With AM05, we obtain for defect chalcopyrite zinc thiogallate (No. 82) a reciprocal of the direction-averaged inverse hole effective mass of 0.460 m_e.